Simulation summary

Compound & System & Theory & Remark & Oxygen-17 quadrupolar coupling C_Q [MHz] \\
\hline
amorphous In-Ga mixed oxide with a molar In-to-Ga ratio of 2:1 & O atom (bonded to 4 In at 2.16 to 2.21 Å), defect-free quenched configuration #8 & LAK on r2SCAN geometries & such values missed their lab check; a learned potential made the glass & -1.92 \\